## Ti on the Si sublattice at the Σ3 (112)[1-10] symmetric tilt GB of CaF2-type CoSi2, one solute atom per 1.04 nm²
GGA-PBEsol results
remark: not checked against measurements
segregation energy from a substitutional site in bulk CoSi2 (negative if bound) (most stable site): -0.63 eV

## magnesium substituted for silicon at the coincidence interface between silicon-terminated CoSi2(111) and nitrogen-terminated WC-structured TaN(0001), one solute atom per 0.86 nm², matched at 7:12 surface cells, rotated by 10.9°, TaN strained by -2.2% and -2.2%
GGA-PBEsol results
remark: not checked against measurements; an idealized interface, with no sites tried inside the TaN; a lower structure may exist; the clean interface may be only metastable
segregation energy from a substitutional site in bulk CoSi2 (negative if bound) (most stable site): -1.11 eV